{"formula": "ordered In₀.₈₇₅Al₀.₁₂₅As", "sg": "#5", "xc": "r2SCAN+rVV10", "energy of formation [eV/atom]": -0.4}